{"formula": "monoclinic BaSrCd2Bi2H2", "sg": "P21/m, #11", "case": "2 + 2 superlattice", "xc": "M08-SO", "optical transition energy (median) [eV]": 5.215}